- O vacancy with added N near the interface of Al2O3 on the (0001) face of 4H-SiC, in a-Al2O3 0.8 Å from interface 1, the Si-face 4H-SiC(0001)/a-Al2O3 interface: HISS (remark: one site in one model; a lower structure may be missing; not checked against measurements) binding energy relative to an isolated N atom (positive if bound) with the Fermi level at the 4H-SiC valence band maximum 2.72 eV
- an As vacancy with added N near the interface of Al2O3 on As-terminated GaAs(001), 0.7 Å into the GaAs from interface 1, the upper As-terminated (001) face of GaAs against Al2O3: r2SCAN meta-GGA (remark: one site in one model; the defect moves or rebonds away from this site; includes a wider rearrangement of the stack; not checked against measurements) N binding energy at fixed charge state q = +1 (free-atom reference, positive = bound) 6.76 eV, N binding energy at fixed charge state q = 0 (free-atom reference, positive = bound) 6.79 eV, binding energy relative to an isolated N atom (positive if bound) with the Fermi level at the valence band maximum of GaAs 6.79 eV